Simulation summary

Compound & Space group & Functional & Remark & Pugh's ductility index (B/G) & Speed of longitudinal sound waves [km s⁻¹] & Speed of sound (transverse waves) [km s⁻¹] & Average acoustic velocity [km s⁻¹] & Debye temperature θ$_{D}$ [K] & Minimum phonon thermal conductivity [W/(m·K)] \\
\hline
ordered Cs$_{0.5}$Na$_{0.5}$C & #57 & r2SCAN & - & 2.57 & 3.30 & 1.67 & 1.87 & 195 & 0.45 \\
Ta3Te4 & C2/m & r2SCAN & metallic, and in good metals electrons carry most of the heat & 1.60 & 3.65 & 2.13 & 2.36 & 243 & 0.53 \\
Ba1 Mg1 Se4 Sr2 & #63 & r2SCAN+rVV10 & - & 2.10 & 3.94 & 2.13 & 2.37 & 226 & 0.47 \\
Ba2MgIn3Sn4 & P-4m2 & r2SCAN & metallic, and in good metals electrons carry most of the heat & 3.10 & 3.13 & 1.49 & 1.67 & 158 & 0.34 \\
MgTi5Co6 & Immm & r2SCAN & metallic, and in good metals electrons carry most of the heat & 1.64 & 6.51 & 3.78 & 4.19 & 527 & 1.4 \\
Ba3 In1 O9 Sb2 & #164 & r2SCAN & metallic, and in good metals electrons carry most of the heat & 1.70 & 6.09 & 3.50 & 3.88 & 473 & 1.2 \\
MgFe2NbO6 & P1 & r2SCAN+U & - & 2.30 & 7.30 & 3.83 & 4.28 & 577 & 1.7 \\
TmFe6Ga6 & Immm & r2SCAN & metallic, and in good metals electrons carry most of the heat & 1.79 & 5.21 & 2.95 & 3.28 & 404 & 1.1 \\